Fe2CoMn3Ni2 [R3m], on the lattice of Fe2CoPd3Ni2 / PBEsol (remark: doubtful) / DOS within ~0.2 eV of E$_F$: 1.407 states/eV per atom / spin polarisation near the Fermi level: -36.29 % / maximum site-projected spin moment: 2.875 μB
TaNbO5 [Pm], +0.8% biaxial strain in the (001) plane / r2SCAN (remark: doubtful) / directionally averaged hole effective mass (harmonic mean): 2.147 m_0
triclinic C$_5$H$_{12}$Cl$_2$N$_4$OZn [P-1], at 3 GPa / LDA / electron effective mass m*: 2.29 m_0
trigonal Zn$_2$Cu$_2$Mg$_3$P$_4$ [P-3m1], -0.8% uniaxial strain along [11-20] / r2SCAN / DOS within ~0.4 eV of E$_F$: 0.051 states/eV per atom / strain-induced change in total energy: 0.428 meV/atom / tension-positive uniaxial stress: -1.086 GPa
tetragonal LiO$_2$Br [P4$_2$/ncm] / rev-vdW-DF2 (remark: without LO-TO splitting) / highest Γ-point phonon frequency: 685 1/cm
tetragonal Zr$_3$Sr$_4$O$_{10}$ [I4/mmm] / HSE06 / calculated E$_g$^dir: 5.126 eV
trigonal Ni$_3$Co$_3$Mo$_4$ [P3m1] / N12 / DOS within ~0.2 eV of E$_F$: 1.161 states/eV per atom / spin polarisation near the Fermi level: -33.90 % / maximum site-projected spin moment: 1.650 μB
Pd5Ag2Cu2Sn3 [Imm2], +2.4% uniaxial strain along [001] / WC / DOS within ~0.4 eV of E$_F$: 0.374 states/eV per atom
monoclinic CdLi$_2$GeSe$_3$Te [Cm] / PET-MAD-S 1.6 (machine-learned potential) / bulk elastic modulus: 34 GPa
Mn2CoPb [F-43m] / r2SCAN / ΔE$_f$: 0.22 eV atom⁻¹
Cd3Zn2Se3Te2 [Cm], -2.25% uniaxial strain along [100] / GW (G0W0 from PBEsol) / calculated E$_g$^dir: 1.200 eV
monoclinic ordered Ba$_{0.5}$Ca$_{0.5}$N$_2$ [C2], +3% shear strain between [001] and [010] / HSE06 / calculated VBM–CBM gap: 0.00 eV